DFT results

Crystal	Space group	Case	Theory	Remark	Result
c-boron monoarsenide	-	$\mathrm{Sc_{B}}$ defect, ground-state structure at each charge state q	r²SCAN	not checked against measurements	V$_{rel}$ (q = +1, E$_F$ = VBM) 20.5 Å3; relaxation volume ΔV$_{rel}$ of the +1 charge state, Fermi energy at the conduction band edge 19.3 Å3; strain derivative of the defect formation energy, dE_f/dε, for biaxial tension in the (001) plane, q = +1, E$_F$ at the VBM -276 meV/%; minimum ∂E$_{form}$/∂ε over orientations, uniaxial tension along [110] with lateral relaxation, charge state +1, Fermi level at E$_v$ -191 meV/%; strain coefficient of the formation energy (tension positive) for uniaxial loading along [110] with free lateral relaxation, most positive over orientations, charge +1, Fermi level at E$_V$ -81 meV/%
zinc-blende indium monophosphide	-	$\mathrm{Pd_{In}}$ defect, ground-state structure at each charge state q	HSE06	the spin is unsure	V$_{rel}$ (q = -1, E$_F$ = VBM) -12.5 Å3; relaxation volume ΔV$_{rel}$ of the -1 charge state, Fermi energy at the conduction band edge -26.7 Å3; (dE_f/dε_∥)_min over orientations, (001) biaxial strain, tension positive, q = -1, E$_F$ = E$_{VBM}$ 13 meV/%; (dE_f/dε_∥)_max over orientations, (001) biaxial strain, tension positive, q = -1, E$_F$ = E$_{VBM}$ 69 meV/%; minimum ∂E$_{form}$/∂ε over orientations, uniaxial tension along [110] with lateral relaxation, charge state -1, Fermi level at E$_v$ -28 meV/%; strain coefficient of the formation energy (tension positive) for uniaxial loading along [110] with free lateral relaxation, most positive over orientations, charge -1, Fermi level at E$_V$ 41 meV/%
hafnium(IV) oxide (HfO$_2$)	Pca2$_1$, No. 29	$\mathrm{Y_{Hf}}$–$\mathrm{F_{O}}$ pair, ground-state structure at each charge state q	r²SCAN	not checked against measurements	V$_{rel}$ (q = -2, E$_F$ = VBM) 11.4 Å3; relaxation volume ΔV$_{rel}$ of the -2 charge state, Fermi energy at the conduction band edge 7.8 Å3; strain derivative of the defect formation energy, dE_f/dε, for biaxial tension in the (001) plane, q = -2, E$_F$ at the VBM -113 meV/%; linear coefficient of E$_f$(ε) for uniaxial stress in the [100] direction, ε > 0 in tension, charge state -2, ε$_F$ at the VBM -1 meV/%
baddeleyite (zirconium(IV) oxide)	-	$\mathrm{Y_{Zr}}$–$\mathrm{F_{O}}$ pair, ground-state structure at each charge state q	HSE06	not checked against measurements	V$_{rel}$ (q = -1, E$_F$ = VBM) 8.0 Å3; relaxation volume ΔV$_{rel}$ of the -1 charge state, Fermi energy at the conduction band edge 8.6 Å3
rutile tin(IV) oxide	P4$_2$/mnm, No. 136	$\mathrm{Sc_{Sn}}$ defect, ground-state structure at each charge state q	DD-r²SCAN	not checked against measurements	V$_{rel}$ (q = +1, E$_F$ = VBM) 4.5 Å3; relaxation volume ΔV$_{rel}$ of the +1 charge state, Fermi energy at the conduction band edge 13.1 Å3
copper dialuminide (CuAl$_2$)	I4/mcm, No. 140	$\mathrm{V_{Cu}}$–$\mathrm{O_{i}}$ pair	r²SCAN	-	ΔV$_{rel}$, 192-site supercell -0.2 Å3; minimum interatomic distance between the defect atom and Al 1.90 Å; separation between the O defect and the vacancy center 2.85 Å
c-elemental silicon	-	$\mathrm{Sn_{Si}}$–$\mathrm{Ga_{Si}}$ pair, ground-state structure at each charge state q	DD-r²SCAN	the pair may not be bound	V$_{rel}$ (q = -1, E$_F$ = VBM) 14.0 Å3; relaxation volume ΔV$_{rel}$ of the -1 charge state, Fermi energy at the conduction band edge 16.8 Å3; strain derivative of the defect formation energy, dE_f/dε, for biaxial tension in the (001) plane, q = -1, E$_F$ at the VBM -110 meV/%; minimum ∂E$_{form}$/∂ε over orientations, uniaxial tension along [110] with lateral relaxation, charge state -1, Fermi level at E$_v$ -53 meV/%; strain coefficient of the formation energy (tension positive) for uniaxial loading along [110] with free lateral relaxation, most positive over orientations, charge -1, Fermi level at E$_V$ -50 meV/%
MgO	Fm-3m	Sc on Mg's site next to a vacancy of Mg, in its lowest form at each charge	r²SCAN	not checked against measurements	V$_{rel}$ (q = -1, E$_F$ = VBM) 5.3 Å3; relaxation volume ΔV$_{rel}$ of the -1 charge state, Fermi energy at the conduction band edge -4.5 Å3; (dE_f/dε_∥)_min over orientations, (001) biaxial strain, tension positive, q = -1, E$_F$ = E$_{VBM}$ -82 meV/%; (dE_f/dε_∥)_max over orientations, (001) biaxial strain, tension positive, q = -1, E$_F$ = E$_{VBM}$ -65 meV/%; minimum ∂E$_{form}$/∂ε over orientations, uniaxial tension along [110] with lateral relaxation, charge state -1, Fermi level at E$_v$ -39 meV/%; strain coefficient of the formation energy (tension positive) for uniaxial loading along [110] with free lateral relaxation, most positive over orientations, charge -1, Fermi level at E$_V$ -26 meV/%
platinum dialuminide (PtAl$_2$)	Fm-3m, No. 225	$\mathrm{I_{i}}$ defect, most stable configuration, I on the site of a displaced Pt atom, 8 Al and 1 Pt neighboring I, host Pt left off lattice positions	r²SCAN	rough, from a coarse k-mesh	relaxation volume ΔV$_{rel}$ 27.9 Å3
wurtzite zinc monoxide	-	$\mathrm{Ag_{Zn}}$ defect, ground-state structure at each charge state q	r²SCAN	not checked against measurements	V$_{rel}$ (q = -1, E$_F$ = VBM) 6.5 Å3; relaxation volume ΔV$_{rel}$ of the -1 charge state, Fermi energy at the conduction band edge 4.9 Å3; strain derivative of the defect formation energy, dE_f/dε, for biaxial tension in the (001) plane, q = -1, E$_F$ at the VBM -48 meV/%; linear coefficient of E$_f$(ε) for uniaxial stress in the [100] direction, ε > 0 in tension, charge state -1, ε$_F$ at the VBM -13 meV/%
4H-carborundum	-	vanadium replacing Si next to a Si antisite on the C site, ground-state structure at each charge state q	DD-r²SCAN	not checked against measurements	V$_{rel}$ (q = +1, E$_F$ = VBM) 15.0 Å3; relaxation volume ΔV$_{rel}$ of the +1 charge state, Fermi energy at the conduction band edge 15.5 Å3; strain derivative of the defect formation energy, dE_f/dε, for biaxial tension in the (001) plane, q = +1, E$_F$ at the VBM -573 meV/%; linear coefficient of E$_f$(ε) for uniaxial stress in the [100] direction, ε > 0 in tension, charge state +1, ε$_F$ at the VBM -229 meV/%
θ-aluminum(III) oxide	-	$\mathrm{Ni_{i}}$ defect, in the energetically most favorable arrangement on its migration route	PBEsol	not checked against measurements	relaxation volume in charge state 0 12.0 Å3
cubic diamond (carbon)	-	$\mathrm{S_{C}}$–$\mathrm{S_{C}}$ pair, ground-state structure at each charge state q	DD-r²SCAN	-	V$_{rel}$ (q = +2, E$_F$ = VBM) 17.5 Å3; relaxation volume ΔV$_{rel}$ of the +2 charge state, Fermi energy at the conduction band edge 19.3 Å3; strain derivative of the defect formation energy, dE_f/dε, for biaxial tension in the (001) plane, q = +2, E$_F$ at the VBM -916 meV/%; minimum ∂E$_{form}$/∂ε over orientations, uniaxial tension along [110] with lateral relaxation, charge state +2, Fermi level at E$_v$ -488 meV/%; strain coefficient of the formation energy (tension positive) for uniaxial loading along [110] with free lateral relaxation, most positive over orientations, charge +2, Fermi level at E$_V$ -418 meV/%
hafnon (hafnium(IV) silicate)	-	$\mathrm{Ti_{Hf}}$–$\mathrm{B_{Si}}$ pair, ground-state structure at each charge state q	DD-r²SCAN	the pair may not be bound; not checked against measurements	V$_{rel}$ (q = -2, E$_F$ = VBM) -5.8 Å3; relaxation volume ΔV$_{rel}$ of the -2 charge state, Fermi energy at the conduction band edge -13.6 Å3
α-quartz silicon(IV) oxide	-	$\mathrm{S_{O}}$–$\mathrm{As_{Si}}$ pair, ground-state structure at each charge state q	HSE06	not checked against measurements	V$_{rel}$ (q = +1, E$_F$ = VBM) 12.8 Å3; relaxation volume ΔV$_{rel}$ of the +1 charge state, Fermi energy at the conduction band edge 29.6 Å3; strain derivative of the defect formation energy, dE_f/dε, for biaxial tension in the (001) plane, q = +1, E$_F$ at the VBM -46 meV/%; minimum ∂E$_{form}$/∂ε over orientations, uniaxial tension along [100] with lateral relaxation, charge state +1, Fermi level at E$_v$ -47 meV/%; strain coefficient of the formation energy (tension positive) for uniaxial loading along [100] with free lateral relaxation, most positive over orientations, charge +1, Fermi level at E$_V$ 1 meV/%
β-trisilicon tetranitride	-	$\mathrm{V_{N}}$–$\mathrm{Ge_{Si}}$ pair, ground-state structure at each charge state q	HSE06	not checked against measurements	V$_{rel}$ (q = -1, E$_F$ = VBM) 0.7 Å3; relaxation volume ΔV$_{rel}$ of the -1 charge state, Fermi energy at the conduction band edge -1.5 Å3; strain derivative of the defect formation energy, dE_f/dε, for biaxial tension in the (001) plane, q = -1, E$_F$ at the VBM 172 meV/%; minimum ∂E$_{form}$/∂ε over orientations, uniaxial tension along [100] with lateral relaxation, charge state -1, Fermi level at E$_v$ 0 meV/%; strain coefficient of the formation energy (tension positive) for uniaxial loading along [100] with free lateral relaxation, most positive over orientations, charge -1, Fermi level at E$_V$ 104 meV/%